{"compound": "4H-SiC", "space_group": "P63mc", "system": "W on Si's site, 4H polytype, charge -1, spin 3/2, on the hexagonal site of Si, about C3v symmetry, nucleus: W with 4 C at 2.03 to 2.09 Å, part of the defect and with the most spin", "method": "HSE06", "remark": "transition-metal guests' couplings missed their lab check; much of the isotropic part may be the PAW potential's error; the PAW potential made test molecules' isotropic parts too large; the orbital term is left out, and may be large; the isotropic part lacks core polarization; in a test radical the isotropic part was over 25% off the all-electron value", "principal ¹⁸³W hyperfine coupling constant (smallest in magnitude) [MHz]": -35.3, "¹⁸³W hyperfine tensor principal value of intermediate magnitude [MHz]": -74.0, "tungsten-183 hyperfine interaction tensor eigenvalue of greatest magnitude [MHz]": -74.0}
{"compound": "a free-standing (101) film of 12 cation layers cut from polar orthorhombic (Pca21) ZrO2", "system": "polar axis c, with 1 × (F⁻ added on the positive face and O replaced by F on the negative face) per 37 Å² cell", "method": "one-shot HSE06 on r²SCAN+rVV10 orbitals and geometries", "remark": "not checked against measurements; the k-mesh can miss a band edge", "bulk-referenced electron affinity (positive polarization face) [eV]": 1.98, "electron affinity from the bulk CBM at the negative polar surface [eV]": 2.52}
{"compound": "Rh", "space_group": "Fm-3m", "system": "(111)[11-2] shear test under a steady hydrostatic tensile preload of 2 GPa, otherwise free to deform, stress and strain zeroed after preloading", "method": "r2SCAN", "ΔV/V_0 at shear strain γ = 17.5% [%]": 1.3}
{"compound": "NbAs", "space_group": "I41md", "system": "free-standing 0.69 nm thick (100) film, 4 atomic layers, with 2.4 H atoms/nm² adsorbed in an ordered layer on the top face, 300 K, current along [001]", "method": "RPBE on rescaled r²SCAN geometries", "remark": "not checked against measurements; a slightly lower magnetic state may exist", "ballistic conductance per unit width at E − E_F = -0.2 eV [G₀/nm]": 0.859, "ballistic conductance per unit width at E − E_F = -0.1 eV [G₀/nm]": 1.60, "ballistic conductance per unit width at E − E_F = +0.1 eV [G₀/nm]": 2.47, "ballistic conductance per unit width at E − E_F = +0.2 eV [G₀/nm]": 2.02}
{"compound": "non-crystalline In–Ga–Zn oxide with [In]:[Ga]:[Zn] = 3:1:2", "system": "O atom (bonded to 3 In and 1 Ga at 1.85 to 2.36 Å), non-defective cell, melt-quench realization 3", "method": "HSE06 on r²SCAN geometries", "remark": "such values missed their lab check; a learned potential made the glass", "¹⁷O QCC (C_Q) [MHz]": -4.17}
{"compound": "gas-phase dissociative ionization e⁻ + AlF3(SMe2) → AlF2(SMe2)⁺ + F + 2 e⁻", "method": "B2GP-PLYP-D3(BJ)//ωB97X-D3(BJ)", "remark": "not checked against measurements", "0 K thermochemical limit for the reaction [eV]": 13.07}
{"compound": "near-interface V_N, Si3N4 on the polar faces of GaN", "system": "4.0 Å from the N-face GaN (000-1) interface (interface 2) into the amorphous Si3N4, bonded to 3 Si, E_F at the GaN VBM, N2-molecule reservoir", "method": "r2SCAN", "remark": "one site in one model; the defect moves or rebonds away from this site; not checked against measurements", "formation energy of the defect with charge q = -1 [eV]": 4.86}
{"compound": "gas-phase reaction ZnCl(OMe) → Zn(OMe) + Cl", "method": "ωB97M(2)//PBE0-D3(BJ)", "reaction enthalpy for bond cleavage at 298 K [kJ mol⁻¹]": 434.4}